| crystal | method | remark | standard deviation of the transition level ε(0/-2) over void-adjacent sites [eV] | standard deviation of the transition level ε(-1/-2) over void-adjacent sites [eV] |
|---|---|---|---|---|
| intact O2 molecule in the interstitial space of amorphous In–Ga–Zn oxide (In/Ga/Zn = 2/1/2) | hybrid DFT (HSE06) | a learned potential made the glass; not checked against measurements, and a related check on crystals missed | 0.25 | 0.38 |